Formula & Case & Functional & Number of atoms left out of place (interstitial, shifted or on another element's site) & Number of atoms that took a like atom's site & Final distance of the struck atom from its site [Å] \\
\hline
Sb$_{2}$Te$_{3}$ & Sb PKA, tetradymite structure, primary knock-on atom coordinated by 6 Te, 140-atom simulation cell at 0 K with the r2SCAN+rVV10 lattice, Miller-Bravais recoil direction [-0.49 -0.51 1 -0.26], 24° from the nearest bond direction, straight-line path passing 1.3 Å from the Te atom 2.9 Å ahead, single 13.1 eV recoil event & r²SCAN molecular dynamics & 2 & 1 & 4.1 \\